Formula, Symmetry, Functional, G [GPa], Modulus of elasticity in tension [GPa]
rhombohedral FeF3, "R-3c, #167", DFT (r2SCAN), 37, 73
MAX-phase Zr2GaC, -, DFT (r2SCAN), 95, 231
Ca2Si (calcium silicide), "Fm-3m, #225", DFT (r2SCAN), 27, 66
NaBS2, R-3c, r2SCAN+rVV10, 8, 21